Q: What does r2SCAN-D4//PBE0-D3(BJ) give for the gas-phase reaction Fe(Me-amd)2 → Fe(Me-amd) + Me-amd (Me-amd: N,N'-dimethylacetamidinato) (remark: not checked against measurements; a ground state's spin is unsure)?
A: The bond strength as the dissociation enthalpy at T = 298 K is 378.2 kJ mol⁻¹.

Task: estimate the ωB97M-V//PBE0-D3(BJ) result for the gas-phase reaction HfF3Cl → HfF2Cl + F (remark: not checked against measurements).
Answer: bond strength as the dissociation enthalpy at T = 298 K 663.3 kJ mol⁻¹, Δ_rG (298 K, 1 bar) 620 kJ mol⁻¹, Δ_rG (500 K, 1 bar) 591 kJ mol⁻¹ and Δ_rG (700 K, 1 bar) 562 kJ mol⁻¹

Task: estimate the ωB97M(2)//PBE0-D3(BJ) result for the gas-phase reaction Fe(CO)4(SMe2) → Fe(CO)4 + Me2S (remark: this method missed its lab check; far from the other functionals; a ground state's spin is unsure).
Answer: bond strength as the dissociation enthalpy at T = 298 K 220.3 kJ mol⁻¹

Q: What does CCSD(T)//PBE0-D3(BJ) give for the gas-phase reaction Hf(iPr)Cl3 → HfCl3 + iPr (remark: not checked against measurements)?
A: The bond strength as the dissociation enthalpy at T = 298 K is 289.8 kJ mol⁻¹.

Q: What does ωB97M-V//PBE0-D3(BJ) give for the gas-phase reaction GaMe2(OMe) → GaMe(OMe) + Me (remark: not checked against measurements)?
A: The bond strength as the dissociation enthalpy at T = 298 K is 314.5 kJ mol⁻¹, the Δ_rG (298 K, 1 bar) is 268 kJ mol⁻¹, the Δ_rG (500 K, 1 bar) is 235 kJ mol⁻¹ and the Δ_rG (700 K, 1 bar) is 203 kJ mol⁻¹.

Task: estimate the PBE0-D3(BJ) result for the gas-phase reaction SiF4(CO) → SiF4 + CO (remark: not checked against measurements; a ligand is only loosely held).
Answer: bond strength as the dissociation enthalpy at T = 298 K 3.7 kJ mol⁻¹ and ΔS of reaction at T = 298 K and p = 1 bar 97 J/(mol K)

Q: What does r2SCAN-D4//PBE0-D3(BJ) give for the gas-phase reaction ZnCl2(PH3) → ZnCl2 + PH3 (remark: not checked against measurements)?
A: The bond strength as the dissociation enthalpy at T = 298 K is 43.9 kJ mol⁻¹.

Task: estimate the ωB97M(2)//PBE0-D3(BJ) result for the gas-phase reaction Pt(CO)3 → Pt(CO)2 + CO (remark: not checked against measurements).
Answer: bond strength as the dissociation enthalpy at T = 298 K 87.2 kJ mol⁻¹

Q: What does CCSD(T)//PBE0-D3(BJ) give for the gas-phase reaction Zn(NMe2)(OH) → Zn(NMe2) + OH (remark: not checked against measurements)?
A: The bond strength as the dissociation enthalpy at T = 298 K is 429.1 kJ mol⁻¹.

Q: What does CCSD(T)//PBE0-D3(BJ) give for the gas-phase reaction Ge(tBu)Cl3 → GeCl3 + tBu?
A: The bond strength as the dissociation enthalpy at T = 298 K is 321.2 kJ mol⁻¹.

Task: estimate the ωB97M(2)//PBE0-D3(BJ) result for the gas-phase reaction WF6(NHMe2) → WF6 + HNMe2 (remark: this method missed its lab check).
Answer: bond strength as the dissociation enthalpy at T = 298 K 68.5 kJ mol⁻¹

Task: estimate the ωB97M-V//PBE0-D3(BJ) result for the gas-phase reaction MgCp2(PMe3) → MgCp2 + PMe3 (remark: not checked against measurements).
Answer: bond strength as the dissociation enthalpy at T = 298 K 29.2 kJ mol⁻¹, Δ_rG (298 K, 1 bar) -14 kJ mol⁻¹, Δ_rG (500 K, 1 bar) -46 kJ mol⁻¹ and Δ_rG (700 K, 1 bar) -77 kJ mol⁻¹

Task: estimate the CCSD(T)//PBE0-D3(BJ) result for the gas-phase reaction ZnMe(nPr) → ZnMe + nPr (remark: the same calculation in ωB97M-V missed its lab check).
Answer: bond strength as the dissociation enthalpy at T = 298 K 301.9 kJ mol⁻¹

Task: estimate the CCSD(T)//PBE0-D3(BJ) result for the gas-phase reaction MgClI → MgCl + I (remark: not checked against measurements).
Answer: bond strength as the dissociation enthalpy at T = 298 K 325.5 kJ mol⁻¹

Task: estimate the ωB97M-V//PBE0-D3(BJ) result for the gas-phase reaction MoO(OEt)4 → MoO(OEt)3 + OEt (remark: not checked against measurements; unsure, as CCSD(T) disagrees).
Answer: bond strength as the dissociation enthalpy at T = 298 K 256.8 kJ mol⁻¹, Δ_rG (298 K, 1 bar) 190 kJ mol⁻¹, Δ_rG (500 K, 1 bar) 144 kJ mol⁻¹ and Δ_rG (700 K, 1 bar) 99 kJ mol⁻¹

Task: estimate the r2SCAN-D4//PBE0-D3(BJ) result for the gas-phase reaction WCl(NMe2)5 → W(NMe2)5 + Cl (remark: the functionals disagree widely).
Answer: bond strength as the dissociation enthalpy at T = 298 K 375.5 kJ mol⁻¹

Q: What does ωB97M(2)//PBE0-D3(BJ) give for the gas-phase reaction B(NMe2)2(OH) → B(NMe2)2 + OH (remark: not checked against measurements)?
A: The bond strength as the dissociation enthalpy at T = 298 K is 590.6 kJ mol⁻¹.

Task: estimate the ωB97M-V//PBE0-D3(BJ) result for the gas-phase reaction Cu(mmp) → Cu + mmp (mmp: 1-methoxy-2-methyl-2-propoxo) (remark: not checked against measurements).
Answer: bond strength as the dissociation enthalpy at T = 298 K 279.9 kJ mol⁻¹, Δ_rG (298 K, 1 bar) 241 kJ mol⁻¹, Δ_rG (500 K, 1 bar) 213 kJ mol⁻¹ and Δ_rG (700 K, 1 bar) 185 kJ mol⁻¹

Q: What does PBE0-D3(BJ) give for the gas-phase reaction Pb(OH)4 → Pb(OH)3 + OH (remark: not checked against measurements)?
A: The bond strength as the dissociation enthalpy at T = 298 K is 228.8 kJ mol⁻¹ and the ΔS of reaction at T = 298 K and p = 1 bar is 155 J/(mol K).

Task: estimate the PBE0-D3(BJ) result for the gas-phase reaction BMe2(OEt) → BMe(OEt) + Me (remark: not checked against measurements).
Answer: bond strength as the dissociation enthalpy at T = 298 K 416.2 kJ mol⁻¹ and ΔS of reaction at T = 298 K and p = 1 bar 170 J/(mol K)

Task: estimate the ωB97M(2)//PBE0-D3(BJ) result for the gas-phase reaction PPhCl2 → PCl2 + Ph (remark: not checked against measurements).
Answer: bond strength as the dissociation enthalpy at T = 298 K 343.7 kJ mol⁻¹

Task: estimate the CCSD(T)//PBE0-D3(BJ) result for the gas-phase reaction BMe2(nPr) → BMe2 + nPr (remark: not checked against measurements).
Answer: bond strength as the dissociation enthalpy at T = 298 K 418.5 kJ mol⁻¹

Task: estimate the ωB97M-V//PBE0-D3(BJ) result for the gas-phase reaction WCl2(OiPr)4 → WCl2(OiPr)3 + OiPr (remark: not checked against measurements).
Answer: bond strength as the dissociation enthalpy at T = 298 K 307.9 kJ mol⁻¹, Δ_rG (298 K, 1 bar) 246 kJ mol⁻¹, Δ_rG (500 K, 1 bar) 203 kJ mol⁻¹ and Δ_rG (700 K, 1 bar) 159 kJ mol⁻¹

Q: What does ωB97M(2)//PBE0-D3(BJ) give for the gas-phase reaction Os(CO)3 → Os(CO)2 + CO (remark: this method missed its lab check; spin-orbit coupling is treated only roughly; a ground state's spin is unsure)?
A: The bond strength as the dissociation enthalpy at T = 298 K is 211.3 kJ mol⁻¹.

Q: What does ωB97M-V//PBE0-D3(BJ) give for the gas-phase reaction W(NtBu)2H2 → W(NtBu)2H + H (remark: not checked against measurements)?
A: The bond strength as the dissociation enthalpy at T = 298 K is 338.9 kJ mol⁻¹, the Δ_rG (298 K, 1 bar) is 302 kJ mol⁻¹, the Δ_rG (500 K, 1 bar) is 276 kJ mol⁻¹ and the Δ_rG (700 K, 1 bar) is 250 kJ mol⁻¹.

Q: What does ωB97M-V//PBE0-D3(BJ) give for the gas-phase reaction SiCl3(NHEt) → SiCl3 + NHEt (remark: not checked against measurements)?
A: The bond strength as the dissociation enthalpy at T = 298 K is 439.3 kJ mol⁻¹, the Δ_rG (298 K, 1 bar) is 387 kJ mol⁻¹, the Δ_rG (500 K, 1 bar) is 349 kJ mol⁻¹ and the Δ_rG (700 K, 1 bar) is 312 kJ mol⁻¹.

Q: What does PBE0-D3(BJ) give for the gas-phase reaction NbO(NEtMe)3 → NbO(NEtMe)2 + NEtMe (remark: not checked against measurements)?
A: The bond strength as the dissociation enthalpy at T = 298 K is 338.7 kJ mol⁻¹ and the ΔS of reaction at T = 298 K and p = 1 bar is 215 J/(mol K).

Q: What does ωB97M-V//PBE0-D3(BJ) give for the gas-phase reaction GeCl4(thf) → GeCl4 + THF (thf: tetrahydrofuran) (remark: not checked against measurements; a ligand is only loosely held)?
A: The bond strength as the dissociation enthalpy at T = 298 K is 18.1 kJ mol⁻¹, the Δ_rG (298 K, 1 bar) is -23 kJ mol⁻¹, the Δ_rG (500 K, 1 bar) is -54 kJ mol⁻¹ and the Δ_rG (700 K, 1 bar) is -86 kJ mol⁻¹.

Task: estimate the ωB97M(2)//PBE0-D3(BJ) result for the gas-phase reaction BMe2(NiPr2) → BMe2 + NiPr2 (remark: not checked against measurements).
Answer: bond strength as the dissociation enthalpy at T = 298 K 505.6 kJ mol⁻¹

Q: What does r2SCAN-D4//PBE0-D3(BJ) give for the gas-phase reaction BMe2(hmds) → BMe2 + hmds (hmds: bis(trimethylsilyl)amido) (remark: not checked against measurements)?
A: The bond strength as the dissociation enthalpy at T = 298 K is 494.6 kJ mol⁻¹.

Q: What does PBE0-D3(BJ) give for the gas-phase reaction Bi(OH) → Bi + OH (remark: not checked against measurements)?
A: The bond strength as the dissociation enthalpy at T = 298 K is 259.5 kJ mol⁻¹ and the ΔS of reaction at T = 298 K and p = 1 bar is 99 J/(mol K).

Task: estimate the r2SCAN-D4//PBE0-D3(BJ) result for the gas-phase reaction BiCl2(NEt2) → BiCl2 + NEt2 (remark: not checked against measurements).
Answer: bond strength as the dissociation enthalpy at T = 298 K 168.8 kJ mol⁻¹